{"formula": "hexagonal La2O3", "sg": "P-3m1", "case": "silicon-nitrogen pair (Si_La–N_O), charge +1, spin 1/2, on the O site with 6 La at a mean 2.73 Å, about Cs symmetry", "xc": "r2SCAN on HSE06 geometries", "remark": "this charge is never the stable one", "total spin population on the La atoms [electrons]": 0.05, "total spin population on the N atoms [electrons]": 0.87, "total spin population on the O atoms [electrons]": 0.08, "total spin population on the Si atoms [electrons]": 0.00}